{"formula": "Co₆PdGe₄", "sg": "P3m1", "xc": "vdW-DF2", "electronic density of states near the Fermi level (within about 0.4 eV) [states/eV per atom]": 1.010, "spin polarization near EF [%]": -36.03, "largest local magnetic moment (spin contribution) [μB]": 1.326}
{"formula": "Ta₄TiV₃Fe₄", "sg": "P2/m", "xc": "DFT (LDA)", "electronic density of states near the Fermi level (within about 0.4 eV) [states/eV per atom]": 1.181}
{"formula": "MnIrZn₄", "sg": "C2/m", "case": "under uniaxial strain of +1% in the [100] direction", "xc": "hybrid DFT (HSE06)", "electronic density of states near the Fermi level (within about 0.4 eV) [states/eV per atom]": 0.163, "largest local magnetic moment (spin contribution) [μB]": 4.264}
{"formula": "CrIn₁₂", "sg": "Im-3", "xc": "hybrid DFT (HSE06)", "remark": "not the ground state", "electronic density of states near the Fermi level (within about 0.4 eV) [states/eV per atom]": 0.406, "spin polarization near EF [%]": -5.54, "largest local magnetic moment (spin contribution) [μB]": 4.334}
{"formula": "KMnC₃N₃", "sg": "Fm-3m", "xc": "DFT (PBEsol)", "electronic density of states near the Fermi level (within about 0.4 eV) [states/eV per atom]": 0.233, "spin polarization near EF [%]": -90.53, "largest local magnetic moment (spin contribution) [μB]": 1.439}
{"formula": "Nb₃WSi₂C₆", "sg": "P3m1", "xc": "hybrid DFT (HSE06)", "electronic density of states near the Fermi level (within about 0.4 eV) [states/eV per atom]": 0.302}
{"formula": "Pt₅Ga₃", "sg": "Pbam", "xc": "r²SCAN+SOC", "electronic density of states near the Fermi level (within about 0.4 eV) [states/eV per atom]": 0.287}
{"formula": "Sc₃Fe₂Co₆Ni", "sg": "R-3m", "xc": "DFT (PBEsol)", "remark": "doubtful", "electronic density of states near the Fermi level (within about 0.4 eV) [states/eV per atom]": 1.269}
{"formula": "MgPd4O8", "sg": "R-3m", "case": "+3.6% shear strain between [11-20] and [1-100]", "xc": "DFT (r2SCAN)", "remark": "doubtful: the cells may differ in a second way, such as a distortion that only some of them made, so their differences needn't come from the stated change", "electronic density of states near the Fermi level (within about 0.4 eV) [states/eV per atom]": 0.438}
{"formula": "BaFePdP2", "sg": "F222", "case": "on the lattice of BaFeNiP2", "xc": "hybrid DFT (HSE06)", "electronic density of states near the Fermi level (within about 0.4 eV) [states/eV per atom]": 0.447}
{"formula": "FeMoO₄", "sg": "Cmcm", "xc": "DFT (r2SCAN)", "electronic density of states near the Fermi level (within about 0.4 eV) [states/eV per atom]": 0.212, "spin polarization near EF [%]": -99.72, "largest local magnetic moment (spin contribution) [μB]": 3.623}
{"formula": "WMo₂TaO₈", "sg": "P2/m", "case": "under +2.25% shear between [100] and [001]", "xc": "DFT (r2SCAN)", "electronic density of states near the Fermi level (within about 0.4 eV) [states/eV per atom]": 0.421, "elastic strain energy [meV atom⁻¹]": 5.558, "shear stress [GPa]": 7.068}
{"formula": "Cs3RbIr2Cl2Br10", "sg": "Pmm2", "case": "at 8 GPa", "xc": "BEEF-vdW", "electronic density of states near the Fermi level (within about 0.4 eV) [states/eV per atom]": 0.605}
{"formula": "Nb2NiAl3", "sg": "P63/mmc", "xc": "r²SCAN-L", "electronic density of states near the Fermi level (within about 0.4 eV) [states/eV per atom]": 0.502}
{"formula": "Y₂FeCoGe₄", "sg": "C2", "case": "ordered C2 structure", "xc": "DFT (PBEsol)", "electronic density of states near the Fermi level (within about 0.4 eV) [states/eV per atom]": 0.731}
{"formula": "TcPdO4", "sg": "P21/c", "case": "-1.5% biaxial strain in the (001) plane", "xc": "DFT (PBEsol)", "electronic density of states near the Fermi level (within about 0.4 eV) [states/eV per atom]": 0.527, "elastic strain energy [meV atom⁻¹]": 4.376, "average in-plane stress (tensile positive) [GPa]": -4.076}
{"formula": "NbRu₂Al", "sg": "P4/mmm", "case": "P4/mmm atomic arrangement with 33% mixed pairs", "xc": "DFT (PBEsol)", "electronic density of states near the Fermi level (within about 0.4 eV) [states/eV per atom]": 0.355, "total energy with respect to the Fm-3m-ordered phase [meV atom⁻¹]": 67.68}
{"formula": "BaFePtO6", "sg": "P-31c", "case": "spins ferromagnetic", "xc": "rSCAN", "electronic density of states near the Fermi level (within about 0.4 eV) [states/eV per atom]": 0.421, "spin polarization near EF [%]": 45.54, "largest local magnetic moment (spin contribution) [μB]": 2.364}
{"formula": "ordered In₂.₅Al₀.₅N₂Sb", "sg": "P3m1", "xc": "MS1", "electronic density of states near the Fermi level (within about 0.4 eV) [states/eV per atom]": 0.241}
{"formula": "ScGeTe4", "sg": "Cmc21", "case": "at 1.5 GPa", "xc": "rev-vdW-DF2", "electronic density of states near the Fermi level (within about 0.4 eV) [states/eV per atom]": 0.430}
{"formula": "NiAg₈In₅", "sg": "Amm2", "xc": "r²SCAN+rVV10", "electronic density of states near the Fermi level (within about 0.4 eV) [states/eV per atom]": 0.329}
{"formula": "Hf3Co6B3Si2Ge", "sg": "Fmm2", "case": "-0.75% biaxial strain in the (001) plane", "xc": "DFT (r2SCAN)", "electronic density of states near the Fermi level (within about 0.4 eV) [states/eV per atom]": 0.433, "elastic strain energy [meV atom⁻¹]": 1.668, "average in-plane stress (tensile positive) [GPa]": -3.131}
{"formula": "Ag₃AuIn₈", "sg": "I4/m", "xc": "DFT (r2SCAN)", "remark": "doubtful", "electronic density of states near the Fermi level (within about 0.4 eV) [states/eV per atom]": 0.343}
{"formula": "TaCo₃", "sg": "R-3m", "xc": "DFT (r2SCAN)", "electronic density of states near the Fermi level (within about 0.4 eV) [states/eV per atom]": 0.894}